Computed values

[r2SCAN] NaYS₂ (R3̄m, no. 166): electronic permittivity = 4.74, lowest optical vibration = 128 cm⁻¹, top vibration frequency = 333 cm⁻¹